| Crystal | Functional | ETS − EIS, with the adsorbed reactant as initial state [eV] |
|---|---|---|
| cyclo[C(CHCH)CHCHCHCH]* → cyclo[C(CHC)CHCHCHCH]* + H* on Mo(110) | RPBE//rev-vdW-DF2 | 0.62 |